{"formula": "orthorhombic SrCa3Au6Ag2 intermetallic", "sg": "F222, No. 22", "xc": "PET-OMat-S (machine-learned potential)", "remark": "doubtful: the cell and its end members may not have kept one structure", "energy of mixing from Sr2Au3Ag and Ca2Au3Ag in the Fmmm structure [meV/atom]": 5.436}
{"formula": "orthorhombic Sr3CaAu6Ag2 intermetallic", "sg": "F222, No. 22", "xc": "PBEsol", "remark": "doubtful: the cell and its end members may not have kept one structure", "energy of mixing from Sr2Au3Ag and Ca2Au3Ag in the Fmmm structure [meV/atom]": 5.043}